Calculated properties

compound & space group & theory & electron effective mass [m_0] \\
\hline
SnWO₅ & C2 & optPBE-vdW & 1.28 \\